First-principles data

Crystal; System; Functional; Remark; Result
gaseous AsCl2(hmds); name: (bis(trimethylsilyl)amino)dichloroarsine; binary-encounter-Bethe (BEB) theory on G0W0 levels//ωB97X-D3(BJ); not checked against measurements; "total EI cross section (10 eV) 0.0842 Å²; total EI cross section (12 eV) 1.21 Å²; total EI cross section (15 eV) 5.52 Å²; total EI cross section (20 eV) 15.0 Å²; total EI cross section (30 eV) 27.8 Å²; total EI cross section (50 eV) 37.3 Å²"
gaseous P(OMe); name: methoxophosphorus; binary-encounter-Bethe (BEB) theory on G0W0 levels//ωB97X-D3(BJ); not checked against measurements; "total EI cross section (10 eV) 0.293 Å²; total EI cross section (12 eV) 0.721 Å²; total EI cross section (15 eV) 1.61 Å²; total EI cross section (20 eV) 3.34 Å²; total EI cross section (30 eV) 5.90 Å²; total EI cross section (50 eV) 7.93 Å²"
gaseous Si(OMe)3(acac); name: (acetylacetonato)trimethoxysilane; binary-encounter-Bethe (BEB) theory on G0W0 levels//ωB97X-D3(BJ); not checked against measurements; "total EI cross section (10 eV) 0.0897 Å²; total EI cross section (12 eV) 1.16 Å²; total EI cross section (15 eV) 3.73 Å²; total EI cross section (20 eV) 10.6 Å²; total EI cross section (30 eV) 21.1 Å²; total EI cross section (50 eV) 30.5 Å²"
gaseous IrI(CO)2; name: dicarbonyliodoiridium; binary-encounter-Bethe (BEB) theory on G0W0 levels//ωB97X-D3(BJ); not checked against measurements; "total EI cross section (10 eV) 0.215 Å²; total EI cross section (12 eV) 1.55 Å²; total EI cross section (15 eV) 3.89 Å²; total EI cross section (20 eV) 7.38 Å²; total EI cross section (30 eV) 12.5 Å²; total EI cross section (50 eV) 16.4 Å²"
gaseous CH3CHF; name: 1-fluoroethyl radical; binary-encounter-Bethe (BEB) theory on G0W0 levels//ωB97X-D3(BJ); not checked against measurements; "total EI cross section (10 eV) 0.0956 Å²; total EI cross section (12 eV) 0.241 Å²; total EI cross section (15 eV) 0.529 Å²; total EI cross section (20 eV) 1.68 Å²; total EI cross section (30 eV) 3.76 Å²; total EI cross section (50 eV) 5.74 Å²"
gaseous Pt(OAc)2; name: bis(acetato)platinum; binary-encounter-Bethe (BEB) theory on G0W0 levels//ωB97X-D3(BJ); not checked against measurements; "total EI cross section (10 eV) 0.259 Å²; total EI cross section (12 eV) 1.12 Å²; total EI cross section (15 eV) 3.14 Å²; total EI cross section (20 eV) 7.61 Å²; total EI cross section (30 eV) 14.5 Å²; total EI cross section (50 eV) 20.7 Å²"
gaseous BCl(OH); name: chloro(hydroxo)boron; binary-encounter-Bethe (BEB) theory on G0W0 levels//ωB97X-D3(BJ); not checked against measurements; "total EI cross section (10 eV) 0.101 Å²; total EI cross section (12 eV) 0.282 Å²; total EI cross section (15 eV) 0.937 Å²; total EI cross section (20 eV) 2.48 Å²; total EI cross section (30 eV) 4.73 Å²; total EI cross section (50 eV) 6.64 Å²"
gaseous RuCpCl(CO); name: carbonylchloro(cyclopentadienyl)ruthenium; binary-encounter-Bethe (BEB) theory on G0W0 levels//ωB97X-D3(BJ); not checked against measurements; "total EI cross section (10 eV) 0.628 Å²; total EI cross section (12 eV) 2.06 Å²; total EI cross section (15 eV) 4.79 Å²; total EI cross section (20 eV) 9.85 Å²; total EI cross section (30 eV) 17.2 Å²; total EI cross section (50 eV) 23.1 Å²"
gaseous toluene; -; binary-encounter-Bethe (BEB) theory on G0W0 levels//ωB97X-D3(BJ); not checked against measurements; "total EI cross section (10 eV) 0.329 Å²; total EI cross section (12 eV) 1.04 Å²; total EI cross section (15 eV) 2.81 Å²; total EI cross section (20 eV) 6.57 Å²; total EI cross section (30 eV) 12.1 Å²; total EI cross section (50 eV) 16.5 Å²"
gaseous SnCl(OH)2; name: chlorodihydroxotin; binary-encounter-Bethe (BEB) theory on G0W0 levels//ωB97X-D3(BJ); not checked against measurements; "total EI cross section (10 eV) 0.0377 Å²; total EI cross section (12 eV) 0.230 Å²; total EI cross section (15 eV) 1.55 Å²; total EI cross section (20 eV) 4.04 Å²; total EI cross section (30 eV) 7.49 Å²; total EI cross section (50 eV) 10.4 Å²"
gaseous Ni(OH)(dmap); name: (1-dimethylamino-2-propoxo)(hydroxo)nickel; binary-encounter-Bethe (BEB) theory on G0W0 levels//ωB97X-D3(BJ); not checked against measurements; "total EI cross section (10 eV) 0.135 Å²; total EI cross section (12 eV) 0.900 Å²; total EI cross section (15 eV) 2.81 Å²; total EI cross section (20 eV) 7.34 Å²; total EI cross section (30 eV) 14.4 Å²; total EI cross section (50 eV) 21.1 Å²"
gaseous Mg(OH)(OiPr); name: hydroxo(isopropoxo)magnesium; binary-encounter-Bethe (BEB) theory on G0W0 levels//ωB97X-D3(BJ); not checked against measurements; "total EI cross section (10 eV) 0.0595 Å²; total EI cross section (12 eV) 0.619 Å²; total EI cross section (15 eV) 2.25 Å²; total EI cross section (20 eV) 5.69 Å²; total EI cross section (30 eV) 10.6 Å²; total EI cross section (50 eV) 14.6 Å²"
gaseous In(NH2); name: amidoindium; binary-encounter-Bethe (BEB) theory on Hartree-Fock orbitals with an ωB97M-V threshold; not checked against measurements; "total EI cross section (10 eV) 0.547 Å²; total EI cross section (12 eV) 1.35 Å²; total EI cross section (15 eV) 2.37 Å²; total EI cross section (20 eV) 3.87 Å²"
gaseous NiCl2(NCMe); name: (acetonitrile)dichloronickel; binary-encounter-Bethe (BEB) theory on G0W0 levels//ωB97X-D3(BJ); not checked against measurements; "total EI cross section (10 eV) 0.000437 Å²; total EI cross section (12 eV) 0.654 Å²; total EI cross section (15 eV) 2.50 Å²; total EI cross section (20 eV) 5.68 Å²; total EI cross section (30 eV) 10.5 Å²; total EI cross section (50 eV) 14.8 Å²"
gaseous GaClI; name: chloroiodogallium; binary-encounter-Bethe (BEB) theory on G0W0 levels//ωB97X-D3(BJ); not checked against measurements; "total EI cross section (10 eV) 0.134 Å²; total EI cross section (12 eV) 1.01 Å²; total EI cross section (15 eV) 3.19 Å²; total EI cross section (20 eV) 6.25 Å²; total EI cross section (30 eV) 9.72 Å²; total EI cross section (50 eV) 11.9 Å²"
gaseous MoCl3Br; name: bromotrichloromolybdenum; binary-encounter-Bethe (BEB) theory on G0W0 levels//ωB97X-D3(BJ); not checked against measurements; "total EI cross section (10 eV) 0.114 Å²; total EI cross section (12 eV) 0.528 Å²; total EI cross section (15 eV) 3.09 Å²; total EI cross section (20 eV) 8.00 Å²; total EI cross section (30 eV) 14.0 Å²; total EI cross section (50 eV) 18.5 Å²"